{"compound": "α-cristobalite SiO2(101) surface with 4.9 single silanol groups/nm²", "system": "reaction O-La(C5H5)2* + H2O → O-La(C5H5)(OH)* + CpH (co-reactant's ligand exchange; following O-H* + LaCp3 → O-La(C5H5)2* + CpH; the grafted La is bonded to two O and two OH of the surface), 1.63 nm² surface cell", "method": "HSE06-D3(BJ)//r2SCAN+rVV10", "remark": "r2SCAN+rVV10 missed its lab check on barriers; a lower path may exist", "energy barrier relative to the adsorbed reactants [eV]": 1.12, "saddle-point energy relative to the reactant asymptote [eV]": 0.32, "transition-state energy relative to the adsorbed products [eV]": 0.47, "overall barrier Eb (biggest climb from any state to a downstream state, up to and including desorption) [eV]": 1.12}